First-principles data

According to rev-vdW-DF2, Ni(CH3NC(CH3)NCH2)(Me-amd) adsorbed on Ni/Si-terminated NiSi(010) (axes b < a < c) (Me-amd: N,N'-dimethylacetamidinate) (remark: the surface itself rearranges) has a shortest interfacial Ni–Si bond, adsorbate Ni to surface Si of 2.24 Å, a shortest Ni(adsorbate)–Ni(surface) bond length of 2.43 Å, a shortest interfacial C–Si bond, adsorbate C to surface Si of 1.97 Å, a shortest interfacial N–Si bond, adsorbate N to surface Si of 1.81 Å, a longest C–N bond in the adsorbed species of 1.47 Å and a largest C-C bond length inside the adsorbate of 1.51 Å.